Calculated properties

With DFT (r2SCAN), we obtain for an Ag<sub>Ni</sub> center in infinite-layer LaNiO<sub>2</sub> (1/8 substitution) a substitution energy of 1.5 eV.
Calculations on Se substituting for O (next to 4 Ta) in Mg3Ta6O11 (P-3m1) (1 in 22) with DFT-PBEsol yield a substitution energy of 6.1 eV.
Calculations on TaWN (P4/nmm, no. 129) with WC yield an average DOS within approximately ±0.4 eV of the Fermi level of 0.233 states/eV per atom.
With HISS, we obtain for the (11-20) face of Cd<sub>3</sub>Hg<sub>2</sub>S<sub>2</sub>Te<sub>3</sub> (R3m, no. 160) (4.4 Å thick film) an E<sub>vac</sub> − E<sub>VBM</sub> of 6.1 eV.
Calculations on the (010) surface of CuHgO2 (C2/m) (9.0 Å film) with DFT (r2SCAN) yield a surface energy σ of 1.4 J/m².
Calculations on an As<sub>Hg</sub> center in cinnabar-type HgO (1/12 substitution) with r²SCAN+rVV10 (remark: doubtful) yield a substitution energy of -0.5 eV.
Calculations on the (0 0 1) face of RuGa<sub>2</sub> (Fddd, no. 70) (8.7 Å thick film) with r²SCAN+D3(BJ)-ATM yield a work function Φ of 4.4 eV.
With hybrid DFT (HSE06), we obtain for an Al<sub>Cd</sub> center (site 3 of 3) in CdHgTe<sub>2</sub> (P3m1, no. 156) (1/9 substitution) (remark: doubtful: it includes the strain energy of another functional's geometry) a substitution energy of 0.9 eV.